{"compound": "Cu2O(100) with a bridging OH density of 5.6 nm⁻², as a model of the native oxide on Cu", "system": "reaction O-H* + Mo(NMe2)4 → O-Mo(NMe2)3* + HNMe2 (Mo(NMe2)4 = tetrakis(dimethylamido)molybdenum), 1.43 nm² cell, gas at 10 Pa", "method": "transition-state theory on HSE06-D3(BJ)//r²SCAN+rVV10", "remark": "r2SCAN+rVV10 missed its lab check on sticking probabilities", "log10 of net reaction events per site per second at 150 °C, disregarding competing reactions": 3.8, "log10 of net reaction events per site per second at 250 °C, disregarding competing reactions": 2.8, "log10 of net reaction events per site per second at 350 °C, disregarding competing reactions": 1.9, "log10 of net reaction events per site per second at 450 °C, disregarding competing reactions": 1.1}
{"compound": "pristine W(110)", "system": "reaction Ta(NtBu)(NMe2)3 → Ta(NtBu)(NMe2)2* + NMe2* (Ta(NtBu)(NMe2)3 = (tert-butylimido)tris(dimethylamido)tantalum) at a full inhibitor layer of butanethiol (bound by BuSH → C4H9* + S* + ½ H2; 2.7 per nm²), less one molecule per cell,, 1.48 nm² cell, gas at 10 Pa", "method": "transition-state theory on optB88-vdW//r²SCAN+rVV10", "remark": "not checked against measurements; a higher saddle may lie on the way; the inhibitors move aside, over an unknown barrier; the product can fall back, so it assumes a further step that takes 1 s; with estimated vibrations", "log10 of net reaction events per site per second at 150 °C, disregarding competing reactions": -3.6, "log10 of net reaction events per site per second at 250 °C, disregarding competing reactions": -6.6, "log10 of net reaction events per site per second at 350 °C, disregarding competing reactions": -8.6}
{"compound": "amorphous Al2O3 with 7.2 OH per nm²", "system": "reaction O-H* + MoCp2H2 → O-MoH2(C5H5)* + CpH (MoCp2H2 = bis(cyclopentadienyl)dihydridomolybdenum) at a full inhibitor layer of bis(dimethylamino)dimethylsilane (bound by SiMe2(NMe2)2 + H* → SiC4H12N* + C2H7N; 1.8 per nm²), 1.11 nm² cell, gas at 10 Pa", "method": "transition-state theory on rev-vdW-DF2//r²SCAN+rVV10", "remark": "not checked against measurements; one patch of a glass that a learned potential made; the slab has a lower form; with estimated vibrations", "log10 of net reaction events per site per second at 150 °C, disregarding competing reactions": -25.2, "log10 of net reaction events per site per second at 250 °C, disregarding competing reactions": -20.6, "log10 of net reaction events per site per second at 350 °C, disregarding competing reactions": -17.4}
{"compound": "a-Si3N4 slab terminated by NH2 (4.3 nm⁻²) and NH (4.3 nm⁻²)", "system": "reaction Ru(C6H6)(chd) → Ru(C6H6)* + chd (Ru(C6H6)(chd) = (benzene)(1,3-cyclohexadiene)ruthenium) at a full inhibitor layer of acetylacetone (enol) (bound by Hacac + NH2* → C5H7O2* + NH3; 3.4 per nm²), less one molecule per cell,, 1.16 nm² cell, gas at 10 Pa", "method": "transition-state theory on HSE06-D3(BJ)//r²SCAN+rVV10", "remark": "not checked against measurements; a spectator ligand has slipped on or left its metal; from a constrained structure, not a true saddle; its edge-sharing tetrahedra may be unusually reactive; one patch of a glass that a learned potential made; the slab has a lower form; the true top may be higher; with estimated vibrations", "log10 of net reaction events per site per second at 150 °C, disregarding competing reactions": -36.4, "log10 of net reaction events per site per second at 250 °C, disregarding competing reactions": -29.6, "log10 of net reaction events per site per second at 350 °C, disregarding competing reactions": -25.0}
{"compound": "SiOCH model surface of methylated a-SiO2 (2.8 Si-CH3/nm², 1.4 OH/nm²)", "system": "reaction [C4H9O3P]H* + Ru(EtCp)2 → [C4H9O3P]Ru(EtCp)* + EtCpH (Ru(EtCp)2 = bis(ethylcyclopentadienyl)ruthenium) at a full inhibitor layer of butylphosphonic acid (bound by BuPO3H2 + OH* → PC4H10O3* + H2O; 0.7 per nm²), 1.45 nm² cell, gas at 10 Pa", "method": "transition-state theory on rev-vdW-DF2//r²SCAN+rVV10", "remark": "not checked against measurements; one patch of a glass that a learned potential made; the slab may have a lower form; with estimated vibrations", "log10 of net reaction events per site per second at 150 °C, disregarding competing reactions": -14.1, "log10 of net reaction events per site per second at 250 °C, disregarding competing reactions": -11.5, "log10 of net reaction events per site per second at 350 °C, disregarding competing reactions": -9.8}
{"compound": "bare Cu(110)", "system": "reaction SiMe3(NMe2) → C5H14NSi* + H* (by C-H scission; SiMe3(NMe2) = (dimethylamino)trimethylsilane), 1.08 nm² cell, gas at 10 Pa", "method": "transition-state theory on r²SCAN+rVV10", "remark": "this method missed its lab check on sticking probabilities; assumes that the H is carried off", "log10 of net reaction events per site per second at 150 °C, disregarding competing reactions": 1.8, "log10 of net reaction events per site per second at 250 °C, disregarding competing reactions": 1.9, "log10 of net reaction events per site per second at 350 °C, disregarding competing reactions": 1.3, "log10 of net reaction events per site per second at 450 °C, disregarding competing reactions": 0.9}
{"compound": "hydroxylated ZrO2(-111) in the monoclinic phase, with 4.5 bridging OH/nm²", "system": "reaction [C4H8O]H* + Hf(NMe2)4 → [C4H8O]Hf(NMe2)3* + HNMe2 (Hf(NMe2)4 = tetrakis(dimethylamido)hafnium) at a full inhibitor layer of butanal (bound by butanal + H* → C4H9O*; 3.0 per nm²), 1.33 nm² cell, gas at 10 Pa", "method": "transition-state theory on r²SCAN+rVV10", "remark": "not checked against measurements; from a constrained structure, not a true saddle; the top may be a constrained point on the way into the layer; with estimated vibrations", "log10 of net reaction events per site per second at 150 °C, disregarding competing reactions": -7.6, "log10 of net reaction events per site per second at 250 °C, disregarding competing reactions": -7.6, "log10 of net reaction events per site per second at 350 °C, disregarding competing reactions": -7.6}
{"compound": "clean (001) surface of C54-TiSi2", "system": "reaction Ru(tmm)(CO)3 → Ru(tmm)(CO)2* + CO* (with further changes of bonds; Ru(tmm)(CO)3 = tricarbonyl(trimethylenemethane)ruthenium), 1.57 nm² cell, gas at 10 Pa", "method": "transition-state theory on r²SCAN+rVV10", "remark": "this method missed its lab check on sticking probabilities; a higher saddle may lie on the way; other bonds change too; the slab has a lower form; with estimated vibrations", "log10 of net reaction events per site per second at 150 °C, disregarding competing reactions": 4.2, "log10 of net reaction events per site per second at 250 °C, disregarding competing reactions": 4.2, "log10 of net reaction events per site per second at 350 °C, disregarding competing reactions": 4.1, "log10 of net reaction events per site per second at 450 °C, disregarding competing reactions": 4.1}
{"compound": "non-crystalline TiO2 with 4.1 surface OH groups per square nanometer", "system": "reaction [C4H12NSi]* + Ru(tmm)(CO)3 → [C4H12NSi]Ru(tmm)(CO)2* + CO (Ru(tmm)(CO)3 = tricarbonyl(trimethylenemethane)ruthenium) at a full inhibitor layer of bis(dimethylamino)dimethylsilane (bound by SiMe2(NMe2)2 + H* → SiC4H12N* + C2H7N; 2.0 per nm²), less one molecule per cell,, 1.46 nm² cell, gas at 10 Pa", "method": "transition-state theory on ωB97M-V//r²SCAN+rVV10", "remark": "not checked against measurements; an unconfirmed saddle; one patch of a glass that a learned potential made; with estimated vibrations", "log10 of net reaction events per site per second at 150 °C, disregarding competing reactions": -16.0, "log10 of net reaction events per site per second at 250 °C, disregarding competing reactions": -13.1, "log10 of net reaction events per site per second at 350 °C, disregarding competing reactions": -11.1}
{"compound": "bare TiN(100)", "system": "reaction MoCl5 → MoCl5* (between the inhibitors) at a full inhibitor layer of methanethiol (bound by MeSH → CH3S* + ½ H2; 6.2 per nm²), less one molecule per cell,, 1.78 nm² cell, gas at 10 Pa", "method": "transition-state theory on rev-vdW-DF2//r²SCAN+rVV10", "remark": "not checked against measurements; from a constrained structure, not a true saddle; its electronic state is in doubt; the adsorbed precursor is ionized, so this holds only at about one per cell; the product can fall back, so it assumes a further step that takes 1 s; the top may be a constrained point on the way into the layer; with estimated vibrations", "log10 of net reaction events per site per second at 250 °C, disregarding competing reactions": 1.0, "log10 of net reaction events per site per second at 400 °C, disregarding competing reactions": -2.6, "log10 of net reaction events per site per second at 550 °C, disregarding competing reactions": -4.8}
{"compound": "pristine Ru(0001)", "system": "reaction [C2H3O2]* + Ru(chd)(CO)3 → [C2H3O2]Ru(chd)(CO)2* + CO (Ru(chd)(CO)3 = tricarbonyl(1,3-cyclohexadiene)ruthenium) at a full inhibitor layer of acetic acid (bound by AcOH → C2H3O2* + ½ H2; 7.6 per nm²), less one molecule per cell,, 1.57 nm² cell, gas at 10 Pa", "method": "transition-state theory on rev-vdW-DF2//r²SCAN+rVV10", "remark": "not checked against measurements; from a constrained structure, not a true saddle; with estimated vibrations", "log10 of net reaction events per site per second at 150 °C, disregarding competing reactions": -27.2, "log10 of net reaction events per site per second at 250 °C, disregarding competing reactions": -22.8, "log10 of net reaction events per site per second at 350 °C, disregarding competing reactions": -19.7}
{"compound": "Si(100)-(2×1) with H-Si-Si-H surface dimers (one H per dimer atom)", "system": "reaction Si-H* + RuCpEt(CO)2 → Si-Ru(C5H5)(CO)2* + C2H6 (RuCpEt(CO)2 = dicarbonyl(cyclopentadienyl)(ethyl)ruthenium), 1.18 nm² cell, gas at 10 Pa", "method": "transition-state theory on optB88-vdW//r²SCAN+rVV10", "remark": "r2SCAN+rVV10 missed its lab check on sticking probabilities; a lower path may exist; with estimated vibrations", "log10 of net reaction events per site per second at 150 °C, disregarding competing reactions": -16.7, "log10 of net reaction events per site per second at 250 °C, disregarding competing reactions": -13.5, "log10 of net reaction events per site per second at 350 °C, disregarding competing reactions": -11.4, "log10 of net reaction events per site per second at 450 °C, disregarding competing reactions": -9.8}
{"compound": "amorphous Ta2O5 with 4.7 OH per nm²", "system": "reaction O-H* + HfCpCl3 → O-HfCl3* + CpH (HfCpCl3 = trichloro(cyclopentadienyl)hafnium), 1.27 nm² cell, gas at 10 Pa", "method": "transition-state theory on rev-vdW-DF2//r²SCAN+rVV10", "remark": "this method missed its lab check on sticking probabilities; includes a surface proton's move; one patch of a glass that a learned potential made; other bonds change too; the slab has a lower form; with estimated vibrations", "log10 of net reaction events per site per second at 150 °C, disregarding competing reactions": -2.5, "log10 of net reaction events per site per second at 250 °C, disregarding competing reactions": 0.4, "log10 of net reaction events per site per second at 350 °C, disregarding competing reactions": 1.2, "log10 of net reaction events per site per second at 450 °C, disregarding competing reactions": 0.7}
{"compound": "non-crystalline HfO2 with 6.7 surface OH groups per square nanometer", "system": "reaction MoCl5 → MoCl4* + Cl* at a full inhibitor layer of butanethiol (bound by BuSH + OH* → C4H9S* + H2O; 3.3 per nm²), 1.19 nm² cell, gas at 10 Pa", "method": "transition-state theory on rev-vdW-DF2//r²SCAN+rVV10", "remark": "not checked against measurements; from a constrained structure, not a true saddle; one patch of a glass that a learned potential made; other bonds change too; the product can fall back, so it assumes a further step that takes 1 s; with estimated vibrations", "log10 of net reaction events per site per second at 250 °C, disregarding competing reactions": -9.1, "log10 of net reaction events per site per second at 400 °C, disregarding competing reactions": -10.2, "log10 of net reaction events per site per second at 550 °C, disregarding competing reactions": -10.8}
{"compound": "pristine Mo(110)", "system": "reaction C3H10NSi* + H2 → C3H11NSi + H* at a full inhibitor layer of hexamethyldisilazane (bound by SiMe3(NHSiMe3) → SiC3H10N* + SiC3H9*; 1.3 per nm²), 1.54 nm² cell, gas at 10 Pa", "method": "transition-state theory on r²SCAN+rVV10", "remark": "this method missed its lab check on layers' densities and losses; a barrierless path may exist; a higher saddle may lie on the way", "log10 of net reaction events per site per second at 150 °C, disregarding competing reactions": -12.0, "log10 of net reaction events per site per second at 250 °C, disregarding competing reactions": -6.2, "log10 of net reaction events per site per second at 350 °C, disregarding competing reactions": -2.5, "log10 of net reaction events per site per second at 450 °C, disregarding competing reactions": -0.1}